We ran DFT-LDA on TiMo₂Ni₉ (Fmmm) and found that its calculated bandgap energy is 0.00 eV.
When TmBi₂O₄I (P4/mmm) is calculated with r²SCAN, the calculated bandgap energy is 0.71 eV.
When BeMg₃Te₄ (Cm) is calculated with AM05, the calculated bandgap energy is 2.28 eV.
When Sr₃Hg₂Mg₂P₄ (P3̄m1) is calculated with r²SCAN, the calculated bandgap energy is 0.00 eV.
We ran HSE on BeHg₃TeS₃ (R3m) (-2.4% strain applied along the [11̄00] axis) and found that its calculated bandgap energy is 1.18 eV.
When Pt3Au2 (R-3m) is calculated with GGA-PBEsol, the calculated bandgap energy is 0.00 eV.
We ran r²SCAN on PtSiS (Pca21) (at 10 GPa) and found that its calculated bandgap energy is 1.68 eV.
When Hf₃SnO₈ (I4̄2m) is calculated with GLLB-SC, the calculated bandgap energy is 6.63 eV.
When SnSi4Ge2C (Pm) (+1% biaxial strain in the (001) plane) is calculated with HSE, the calculated bandgap energy is 0.00 eV.
We ran GGA-PBEsol on α-vanadium(V) oxide (Pmmn) (+3% strain applied along the [010] axis) and found that its calculated bandgap energy is 1.73 eV. As measured, unstrained V2O5 (Pmmn) has a band gap of 2.2 eV.
When InAl₂N₃ (I4̄m2) is calculated with HSE, the calculated bandgap energy is 2.96 eV.
When B4NAs2Bi (I-4) is calculated with HSE, the calculated bandgap energy is 1.16 eV.
We ran HSE12 on InGa₂SbAs₂ (Imm2) and found that its calculated bandgap energy is 0.67 eV.
When LaLuCu2O2Te2 (P4mm) is calculated with B1WC, the calculated bandgap energy is 2.08 eV.
We ran HSE on BSi₂Sb (I4̄2d) (remark: doubtful) and found that its calculated bandgap energy is 0.24 eV.
We ran GGA-PBEsol on In₃NPAs (P3m1) (at p = 2 GPa) and found that its calculated bandgap energy is 0.00 eV.